Simulation summary

DFT-PBEsol gives BaLaAu4 (I-4m2) a density of states within about 0.2 eV of the Fermi level of 0.542 states/eV per atom, an elastic constant C11 of 78.35 GPa, an elastic constant C12 of 64.39 GPa, an elastic constant C13 of 64.83 GPa, an elastic constant C33 of 129.1 GPa and an elastic constant C44 of -5.29 GPa. DFT-HSE06 predicts that BaNi2SnSb (P4/nmm) has a density of states within about 0.4 eV of the Fermi level of 0.470 states/eV per atom. DFT-r2SCAN gives Ga₄NiCo₂Ir(101̄0) (R3̄m, rhombohedral) (film 5.9 angstroms in thickness) a work function of 4.66 eV. DFT-r2SCAN gives the (10-10) surface of Y6RuGa2 (P-62m) (13.4 Å film) a density of states within about 0.2 eV of the Fermi level of 1.000 states/eV per atom. DFT-PBEsol predicts that a neutral Mg vacancy (site 2 of 2) in Mg4SnSiO8 (P3m1) (42-atom cell) has a net spin moment of the cell of 2 μB and a largest spin moment on one atom of 0.378 μB. rev-vdW-DF2 predicts that a (110)-oriented film of AlGaPtSc (approximately 12 Å thick, indexed in the ordered unit cell, with Lu on the outermost Sc sites) has a calculated band gap of 0.00 eV. DFT-r2SCAN predicts that the (010) surface of TaNb3As2P2 (Cm) (6.8 Å film) has a mean distance to the nearest neighbour of 2.478 Å, a distance between the film's outermost nuclei of 5.554 Å and a shortest distance between two atoms of 2.400 Å. DFT-r2SCAN gives InSc₂N₃(010) (Pmmn, orthorhombic) (film 6.8 angstroms in thickness) an ionization energy of 4.02 eV. DFT-r2SCAN gives a substitutional Ga impurity at the Fe site (GaFe) in L12 FeNi₃ (Pm3̄m, cubic) (site fraction 1/8) a substitution energy of -0.56 eV. DFT-HSE06 predicts that the (001) surface of Ti3ZnAl (Cmcm) (7.8 Å film) (remark: doubtful: it includes the strain energy of another functional's geometry) has a surface energy of 1.94 J/m2. DFT-PBEsol predicts that Ga₂Au₈Mg(100) (C2/m, monoclinic) (film 14.2 angstroms in thickness) has a work function of 4.63 eV. DFT-PBEsol gives VSb₃Rh₁₂ (Im3̄m, cubic) a volume of 14.6 Å³/atom. DFT-r2SCAN gives a substitutional N impurity at the P site (NP) in NiAs-type AlP (site fraction 1/24) (remark: doubtful) a density of states within about 0.4 eV of the Fermi level of 0.147 states/eV per atom. HSE06+D3 gives a 2D form of ordered In₀.₅Ga₀.₅Se (Pmma, orthorhombic) (layer count 2) a calculated smallest direct gap of 2.101 eV and a hole mass (harmonic mean over directions) of 3.274 m_e. PET-OMat-S (machine-learned potential) gives Cr₂Ti₃N₅ (Immm, orthorhombic) a lowest optical phonon at the zone centre (negative if imaginary) of 110.6 cm⁻¹. vdW-DF-cx predicts that Bi₂Pd₂Sr (P1̄, triclinic) has a density of states within about 0.4 eV of the Fermi level of 0.479 states/eV per atom. DFT-r2SCAN gives a substitutional As impurity at the N site (AsN) in AgNCO (R3̄, rhombohedral) (site fraction 1/12) (remark: doubtful: the cell isn't fully relaxed) a substitution energy of 1.87 eV. DFT-PBEsol gives CoGe₂ (Fm3̄m, cubic) a bulk modulus of 143 GPa. PBEsol+D3(BJ) gives ordered Ga₀.₄Al₀.₆P(100) (C2, monoclinic) (film 8.6 angstroms in thickness) an electron affinity of 4.53 eV. DFT-r2SCAN predicts that YSeO₃F(010) (P2₁/m, monoclinic) (film 14.0 angstroms in thickness) has an electron affinity of 2.53 eV. PET-OMat-S+D3(BJ) (machine-learned potential) gives AgBaSbSe₃(001) (P2₁/m, monoclinic) (film 9.0 angstroms in thickness) a surface energy of 0.48 J/m2. TASK predicts that 2H-MoTe2 (P63/mmc) has a calculated widest gap near the Fermi level of 1.081 eV and a calculated gap between filled and empty levels of 1.081 eV. Experimentally, it has a band gap of 1.0 eV (2H, indirect, bulk). HSE06+D3(BJ) predicts that a neutral Ta self-interstitial (Taᵢ) in TaHfTiSe₆ (P3m1, trigonal) (36 atoms per supercell, pure elements as reference) (remark: doubtful: it includes the strain energy of another functional's geometry) has a formation energy of -1.00 eV. r²SCAN-L predicts that a 2D form of Ta₅S₈ (C2/m, monoclinic) (layer count 2) has a calculated band gap of 0.00 eV. DFT-r2SCAN predicts that a neutral vacant Co site (VCo) (site 2 of 2) in Co₃C₂Se₂O₁₀ (C2/m, monoclinic) (34 atoms per supercell, pure elements as reference) (remark: doubtful) has a formation energy of 3.70 eV. r²SCAN+D3(BJ) predicts that a 2D form of VSe₂ (P6₃/mmc, hexagonal) (layer count 4) has a net magnetic moment of 0.35 μB/atom. DFT-HSE06 predicts that Sn₃TiSr(112̄0) (P6₃/mmc, hexagonal) (film 6.9 angstroms in thickness) has a calculated band gap of 0.00 eV. DFT-PBEsol gives Ti₂CeO₆(101̄1) (P3̄1m, trigonal) (film 13.0 angstroms in thickness) an ionization energy of 7.06 eV. DFT (LDA) gives BiTlRbCs (Imm2, orthorhombic) (remark: doubtful: it includes the strain energy of another functional's geometry) a formation energy of -0.34 eV/atom. DFT-HSE06 predicts that MoLu₂O₆(101) (I4̄2m, tetragonal) (film 15.4 angstroms in thickness) has an ionization energy of 7.55 eV. DFT-HSE06 predicts that Hg substituting for Au in L10 AuCu (P4/mmm) (1 in 16) (remark: doubtful: it includes the strain energy of another functional's geometry) has a substitution energy of 0.43 eV. DFT-r2SCAN predicts that the (0001) surface of Pt2In3 (P-3m1) (5.5 Å film) has a density of states within about 0.2 eV of the Fermi level of 0.405 states/eV per atom.